* Fe on S's site in free-standing monolayer 2H-MoS2: rev-vdW-DF2 ground-state charge for electron chemical potential at midgap 0.00 e